rev-vdW-DF2 gives isolated F adatom on an unsupported 1T-PtS2 monolayer (remark: not checked against measurements) a binding energy of the free neutral atom to the sheet (positive if bound) of 2.12 eV.